Calculated properties

formula; symmetry; case; method; result
K2CdP2O7; P-42_1m, no. 113; -; r2SCAN meta-GGA; calculated minimum vertical gap between the valence and conduction bands 4.35 eV
PbHg2F6; Immm; -; r2SCAN meta-GGA; "mass per unit volume 8.81 g cm⁻³; energy above the convex hull of competing phases -2 meV atom⁻¹; cohesive energy (E_coh) 2.93 eV/atom"
Ba3AuN; Pm-3m, no. 221; -; r2SCAN+rVV10; "mass per unit volume 6.44 g cm⁻³; energy above the convex hull of competing phases 153 meV atom⁻¹; cohesive energy (E_coh) 3.59 eV/atom; D(E_F) 0.79 per eV per atom"
CsYZnSe3; Cmcm; (010) surface; r2SCAN+rVV10; surface energy per unit area 0.4 J/m²